{"formula": "CeB3CN3", "sg": "P-62c, #190", "xc": "DFT (PBE)", "net moment [μB per atom]": 0.00}
{"formula": "AgUCl4", "sg": "P3, #143", "xc": "r2SCAN+rVV10", "net moment [μB per atom]": 0.17}
{"formula": "Ni2CdB2", "sg": "Cmmm", "xc": "DFT (r2SCAN)", "energy of formation [eV per atom]": -0.09}
{"formula": "ThAuAl", "sg": "F-43m, #216", "xc": "the learned potential PET-MAD, at its own relaxed structure and not DFT's", "volume in a learned potential, at its own relaxed structure [Å³ per atom]": 25.44, "formation energy in a learned potential, at its own relaxed structures [eV per atom]": -0.628, "energy above rivals in a learned potential, at its own relaxed structures [meV per atom]": 119}
{"formula": "Ag2V3PoS6", "sg": "P-62m, #189", "xc": "DFT (r2SCAN)", "largest atomic moment [μB]": 0.88, "magnetisation [T]": 0.00, "lead of parallel spins over the best other order [meV per magnetic atom]": -23}
{"formula": "Sc5Mg3Ni2Cd2", "sg": "F-43m, #216", "xc": "DFT (r2SCAN)", "net moment [μB per atom]": 0.00}
{"formula": "LiNiSi2", "sg": "Fm-3m", "xc": "DFT (PBE)", "density [g/cm³]": 4.13, "energy above competing phases [meV/atom]": 194, "cohesive energy [eV/atom]": 4.03, "states at Fermi level [per eV per atom]": 0.40}
{"formula": "K4Pb3O8", "sg": "R-3m, #166", "xc": "DFT (r2SCAN)", "remark": "the crystal is unstable", "energy to give off O2 [eV per molecule]": -2.42}